compound & symmetry & functional & result \\
\hline
Mg$_{3}$Al$_{14}$O$_{24}$ & #8 & DFT-r2SCAN & phonon mean-free-path at a normalised accumulated thermal conductivity of 0.5 at 600 K (Peierls–Boltzmann equation, r²SCAN) 47.3 nm; r2SCAN BTE 4ph share of heat-carrying phonon scattering at T = 600 K 4.9 % \\
Zr$_{3}$Al$_{2}$O & #213 & DFT-r2SCAN & phonon mean-free-path at a normalised accumulated thermal conductivity of 0.5 at 600 K (Peierls–Boltzmann equation, r²SCAN) 31.1 nm; r2SCAN BTE 4ph share of heat-carrying phonon scattering at T = 600 K 4.0 % \\
beta-BaB$_{4}$O$_{7}$ & - & DFT-r2SCAN & phonon mean-free-path at a normalised accumulated thermal conductivity of 0.5 at 600 K (Peierls–Boltzmann equation, r²SCAN) 28.8 nm; isotopically pure average lattice thermal conductivity at 600 K (r2SCAN, BTE) 5.98 W/(m·K); r2SCAN BTE 4ph share of heat-carrying phonon scattering at T = 600 K 6.7 % \\